Computed values

r2SCAN meta-GGA predicts that an extra W atom in porous organosilicate glass (SiCOH) with two methyl groups to three Si (for q = 0, averaged over cells with only the lowest-energy site of each counted) (remark: this method missed its lab check; the glass is a bond-switching model) has a NN distance around W of 1.69 Å.
GGA-PBEsol predicts that tungsten on the titanium site at the prism-plane a-type edge dislocation in titanium (P6₃/mmc) (1/3⟨11-20⟩(1-100) slip system, line direction ξ = [0001], 1 defect per 9.2 Å of line length) has a W nearest-neighbour distance at the dislocation core of 2.55 Å, a q_Löwdin(W) at the dislocation core of -0.24 e, a distance r from the core center, most stable site of 3.9 Å and an excess Voronoi cell volume at its preferred segregation site in the solute-free core of -1.6 %.